DFT results

An In atom (bonded to 5 O; 2.58 Å from the defect) at interstitial H (charge +1; as a hydroxyl; nearest metals In at 2.6 Å, In at 2.6 Å, In at 2.7 Å, Ga at 2.8 Å and Ga at 2.8 Å) in reduced-density amorphous InGaZnO4 (ρ = 5.53 g cm⁻³) was studied in HSE06 on r2SCAN geometries (remark: such values missed their lab check, which had only other elements; a learned potential made the glass; includes a lasting rearrangement of the glass), where its quadrupole coupling C_Q of ¹¹⁵In equals 341 MHz.